Computed values

| formula | functional | remark | d(Hf–H) in the adsorbate [Å] | d(C–H) in the adsorbate [Å] | d(Hf–N) in the adsorbate [Å] |
|---|---|---|---|---|---|
| Hf(MeCp)2(NH) adsorbed on Hf/N-terminated HfN(100) | rev-vdW-DF2 | an adsorbate's ring lies on the surface, and has nearly left its metal | 2.08 | 1.18 | 2.01 |